RhHf₂ in I4/mcm by GGA-PBEsol → volume 19 Å³/atom